| Compound | Case | Theory | Remark | Result |
|---|---|---|---|---|
| clean Si(001)-(2×1) terraces separated by rebonded SB steps | reaction AsH2C(CH3)3(g) → AsHC(CH3)3* + H* (dissociative adsorption) at the two atoms of the upper terrace's last dimer (bare Si and bare Si), 4.73 nm² simulation cell | HSE06-D3(BJ)//r2SCAN+rVV10 | r2SCAN+rVV10 missed its lab check on barriers; a bare dimer is flat rather than buckled in some state; other bonds change too; the steps were kept buckled, though a level form with spins is lower in some methods | activation energy from the adsorbed state 0.93 eV |
| methylated a-SiO2 representing SiOCH, with surface densities of 2.8 nm⁻² for Si-CH3 and 1.4 nm⁻² for OH | reaction O-H* + MoOCl4 → O-MoOCl3* + HCl, 1.45 nm² periodic slab model | r2SCAN+rVV10 | this method missed its lab check on barriers; one patch of a glass that a learned potential made; the slab may have a lower form | activation barrier from the adsorbed state 0.69 eV; ETS relative to the separated reactants -0.11 eV |